First-principles data

HSE06 on r2SCAN geometries predicts that an O atom (bonded to 1 In and 3 Zn at 1.95 to 2.19 Å) in amorphous In-Zn oxide (In:Zn = 2:1) (defect-free, quenched sample 3) (remark: such values missed their lab check; a learned potential made the glass) has a quadrupole coupling C_Q of ¹⁷O of -0.97 MHz.